DFT results

At the r2SCAN+rVV10 level, I4/mcm Ta2Ni(110) on P63/mmc Na3P(10-10) (remark: this method failed a lab check: work of separation) shows a work per unit area to separate the interface into two free surfaces of 1.86 J m⁻².
According to r2SCAN+rVV10, indium(110) on NbGa3(001), fit 3 has a work per unit area to separate the interface into two free surfaces of 1.74 J m⁻², a shortest distance across the interface of 2.78 angstrom and a contact potential difference of -0.294 eV.
At the r2SCAN+rVV10 level, 4H silicon carbide (11-20) on potassium bromide (100) shows a work per unit area to separate the interface into two free surfaces of 0.432 J m⁻², a shortest distance across the interface of 2.45 angstrom and a dipole potential step across the interface of 1.67 eV.
According to r2SCAN+rVV10, copper(110) on strontium fluoride (111) (remark: this method failed a lab check: work of separation) has a work per unit area to separate the interface into two free surfaces of 0.661 J m⁻².
At the HSE06+SOC level, an In0.9375Ga0.0625As0.875Sb0.125/Al0.375Ga0.625As0.0625Sb0.9375 heterostructure, (001) orientation, at the in-plane lattice constant of Al0.1875Ga0.8125Sb shows a CBO (second layer relative to the first layer) of 1.14 eV, a VBO (first layer relative to the second layer) of -0.289 eV, a theoretical Eg(first layer) of 0.139 eV and a theoretical Eg(second layer) of 0.990 eV.
According to r2SCAN+rVV10 with HSE06 band edges, cesium azide (110) covered by barium hexafluorogermanate (11-20) has a VBO (film relative to the substrate) of -6.59 eV and a CBO (film relative to the substrate) of -3.44 eV.
At the r2SCAN+rVV10 level, dicalcium silicate (100) on trigonal silica(01-11) shows a work per unit area to separate the interface into two free surfaces of 1.29 J m⁻², a shortest distance across the interface of 1.64 angstrom and a dipole potential step across the interface of -2.22 eV.
At the DFT-r2SCAN level, HfMo on amorphous Al2O3 (remark: a learned potential made the glass; this method failed a lab check: effective work function on HfO₂) shows a Φm,eff of 3.77 eV.